formula  symmetry  method  calculated band gap [eV]
Tl4O(CO3)  P21/m  r²SCAN  1.36
YSi2N3  #63  r²SCAN  0.80